First-principles data

According to DFT-r2SCAN, tetragonal SnSi₂Ge₃ in I4̄m2 (remark: doubtful) has an electron band mass of 0.22 m₀.
According to rSCAN, C11b tungsten disilicide (uniaxially strained by -2.25% along [100], zero transverse strain) has an average DOS within approximately ±0.2 eV of the Fermi level of 0.073 states/eV per atom, an E_strain of 9.967 meV per atom and a uniaxial stress (+ tensile, − compressive) of -10.96 GPa.
According to MACE-MPA-0 (machine-learned potential), rhombohedral AlCu in R3̄m ((0001)-plane biaxial strain: -3%, cell clamped out of plane) has an E_strain of 21.13 meV per atom and an average in-plane normal stress (+ tensile, − compressive) of -9.057 GPa.
At the MS2 level, beta1-NiZn in P4/mmm shows a formation energy of -0.24 eV atom⁻¹.